Computed values

monoclinic Pt3NiSi4 (Pm), -1.5% biaxial strain in the (001) plane, other dimensions held / GGA-PBE / DOS near E_F (about ±0.2 eV) 0.288 states/eV per atom / ΔE vs. the undeformed cell 8.487 meV per atom / mean in-plane stress σ_∥ (positive = tensile) -6.376 GPa